## hcp palladium, (0001) surface, 13.9 Å slab
GGA-PBE results
surface energy: 1.25 J/m²
expt.: Pd (fcc, Fm-3m): mean surface energy = 2.1 J/m²

## Mg2Zn2S3Se [P3m1], (11-20) surface, 5.9 Å slab
optB88-vdW results
remark: doubtful: it includes the strain energy of another functional's geometry
surface energy: 0.70 J/m²